DFT results

A (101)-oriented surface of tetragonal La2BiTe (I4_1/amd, no. 141) (d_slab = 11.6 Å) was studied in WC, where its mean density of states in a window of roughly ±0.2 eV centred on E_F equals 0.416 states/eV per atom.

Within PBEsol, orthorhombic La2Ni2GeP (Amm2, no. 38) is found to have an average volume per atom of 20 Å^3/atom.

Within r2SCAN, Ga_Zn in LiNbO3-type ZnGeO3 (R3c, no. 161) (1 in every 8 substituted) is found to have a calculated largest energy gap near the Fermi level of 2.123 eV and a calculated energy separation between the highest filled and lowest empty states of 0.000 eV.

Within r2SCAN, Br_O (site 3 of 4) in monoclinic Zn3Ta2O8 (C2/c, no. 15) (1 in every 16 substituted) is found to have a cell length a of 8.945 Å, a unit-cell edge length b of 8.480 Å, a c-axis length of 9.856 Å, an average distance from the dopant site to its 3 nearest neighbors of 2.585 Å and a relative variation of the volume per atom of 6.466 %.

Neutral Sc_Mg (next to 8 Mg and 4 Sc) in tetragonal Mg5Sc4 (I4/mmm, no. 139) (supercell of 27 atoms) was studied in r2SCAN, where its average nearest-neighbor outward relaxation at the defect site equals 0.018 Å and its maximum change in position of a host atom equals 0.034 Å.

Pb_Ti in cubic TiCo (Pm-3m, no. 221) (1 in every 16 substituted) was studied in r2SCAN, where its mean density of states in a window of roughly ±0.4 eV centred on E_F equals 0.593 states/eV per atom, its spin polarization near E_F equals 67.19 %, its total spin moment m_s of the cell equals 14.96 Bohr magnetons and its maximum spin magnetic moment on a single atom equals 1.349 Bohr magnetons.

Within BLYP, SrMg2Sn4 (P-1) is found to have a mean density of states in a window of roughly ±0.4 eV centred on E_F of 0.386 states/eV per atom.

Within r2SCAN+SOC, Au substituting for Cu in Y2ScNiCu2Al3 (Amm2) (1 in 8) (remark: doubtful: it includes the strain energy of another functional's geometry) is found to have an energy of substitution of -1.2 eV.

Neutral O_i in orthorhombic Ti4ZnN2 (Cmcm, no. 63) (supercell of 42 atoms) was studied in r2SCAN, where its mean density of states in a window of roughly ±0.4 eV centred on E_F equals 0.438 states/eV per atom.

Within HSE06, C_N in tetragonal GaAlNP (P-4m2, no. 115) (1 in every 8 substituted) is found to have a mean density of states in a window of roughly ±0.4 eV centred on E_F of 0.136 states/eV per atom.

Within mBEEF, a (110)-oriented surface of tetragonal Mg2NiAg (P4/mmm, no. 123) (d_slab = 6.5 Å) (remark: doubtful: it includes the strain energy of another functional's geometry) is found to have a specific surface energy of 1.1 J/m².

Within PET-MAD-S 1.6 (machine-learned potential), rhombohedral ordered K0.8Na0.2At (R-3m, no. 166) is found to have a ΔE_f of -1.5 eV atom⁻¹.

Within SevenNet-0+D3(BJ) (machine-learned potential), a free-standing 2D crystal of rhombohedral TaVMo2O11 (R3m, no. 160) (thickness 1 layer) is found to have an energy of cleavage of 0.5 J/m².

Zn_Ni (6-fold site) in cubic GdNi7O12 (Im-3, no. 204) (1 in every 14 substituted) was studied in PBEsol, where its mean density of states in a window of roughly ±0.4 eV centred on E_F equals 0.599 states/eV per atom, its spin polarization near E_F equals -23.58 %, its total spin moment m_s of the cell equals 20.98 Bohr magnetons and its maximum spin magnetic moment on a single atom equals 6.894 Bohr magnetons.

orthorhombic GaSbO4 (Pnc2, no. 30) was studied in r2SCAN, where its average volume per atom equals 11 Å^3/atom.

Within optB88-vdW, As_Ru in rutile-type RuO2 (1 in every 8 substituted) is found to have a mean density of states in a window of roughly ±0.4 eV centred on E_F of 0.611 states/eV per atom.

Within PBEsol, a (10-11)-oriented surface of rhombohedral Ta12Cr (R-3m, no. 166) (d_slab = 13.8 Å) is found to have a mean density of states in a window of roughly ±0.2 eV centred on E_F of 1.035 states/eV per atom.

Neutral Va_Al (next to 1 As and 3 P) in orthorhombic ordered AlP0.75As0.125Sb0.125 (Amm2, no. 38) (pure-element reservoirs, 32-atom supercell) was studied in PBEsol, where its energy of formation equals 4.3 eV.

Within r2SCAN+rVV10, neutral Va_Ga (site 2 of 3) in orthorhombic Ga3Al4As6Sb (Imm2, no. 44) (supercell of 28 atoms) (remark: doubtful: the moment doesn't fit the electron count, so bands are partly filled on this k-mesh) is found to have a calculated largest energy gap near the Fermi level of 0.739 eV and a calculated energy separation between the highest filled and lowest empty states of 0.000 eV.

Sr_La in tetragonal LaYBi (I4/mmm, no. 139) (1 in every 10 substituted) was studied in r2SCAN+SOC (remark: doubtful: it includes the strain energy of another functional's geometry), where its energy of substitution equals 0.6 eV.

Within r2SCAN, the (110) surface of GaAsO4 (C2221) (5.0 Å film) is found to have a specific surface energy of 0.5 J/m².

Within r2SCAN, a neutral O interstitial in Co8Pt (I4/mmm) (27-atom cell) is found to have a maximum change in position of a host atom of 0.189 Å.

Within HSE06, a (100)-oriented surface of tetragonal PtPb2 (I4/mcm, no. 140) (d_slab = 13.9 Å) is found to have a workfunction of 3.6 eV.

Neutral P_As in tetragonal CaNi4AsP2 (P4/mmm, no. 123) (pure-element reservoirs, 32-atom supercell) was studied in LDA (remark: doubtful: it includes the strain energy of another functional's geometry), where its energy of formation equals -0.9 eV.

Within PBEsol+D3(BJ), Cs2CdGeO4 (I-4) (remark: doubtful: it includes the strain energy of another functional's geometry) is found to have a ΔE_f of -1.7 eV atom⁻¹.

Ba_Sr in hexagonal SrHg3 (P6_3/mmc, no. 194) (1 in every 6 substituted) was studied in r2SCAN, where its mean density of states in a window of roughly ±0.4 eV centred on E_F equals 0.536 states/eV per atom.

cubic HfS2 (Fd-3m, no. 227) was studied in PBEsol, where its m_h* (harmonic average over directions) equals 0.387 mₑ, its Voigt–Reuss–Hill shear modulus equals 31.06 GPa, its Hill-averaged Young's modulus equals 75.87 GPa, its elastic modulus C11 equals 74.75 GPa, its elastic modulus C12 equals 30.73 GPa and its elastic modulus C44 equals 39.12 GPa.

A (001)-oriented surface of monoclinic CsZnBr3 (C2/m, no. 12) (d_slab = 5.8 Å) was studied in PBEsol, where its specific surface energy equals 0.0 J/m².

Neutral Va_Cr in monoclinic Ca2CrNbO6 (P2_1/c, no. 14) (supercell of 40 atoms) was studied in PBEsol (remark: not the ground state), where its calculated energy separation between the highest filled and lowest empty states equals 0.000 eV.

Within r2SCAN, tetragonal LaPdGa5 (P4/mmm, no. 123) is found to have a cell length a of 4.442 Å and a c-axis length of 7.041 Å.

A free-standing 2D crystal of BiSbSeTe2 was studied in HSE12s (remark: doubtful), where its ionization potential (IP) equals 5.5 eV.

A (010)-oriented surface of monoclinic KCl2 (C2/m, no. 12) (d_slab = 6.5 Å) was studied in PBEsol, where its calculated energy gap equals 2.1 eV.